First-principles data

* BaSrHfZrO6 [R-3m, rhombohedral]: DFT-PBEsol length of lattice vector a 5.861 Å, unit cell dimension c 28.72 Å, ρ_calc 6.888 g/cm³, mean NN distance 2.240 Å, smallest first-neighbour distance of oxygen 2.063 Å, distance from oxygen to the furthest atom in its first coordination sphere 2.082 Å
* MoSTe, 2D sheet, +1% equibiaxial in-plane strain: DFT-r2SCAN calculated energy gap 0.86 eV